Computed values

Calculations on a gold atom occupying a nickel lattice site (AuNi) in HfNiSi2 (space group P4/nmm, tetragonal) (site fraction 1/8) with r²SCAN+rVV10 (remark: doubtful: it includes the strain energy of another functional's geometry) yield an energy of substitution of 1.64 eV.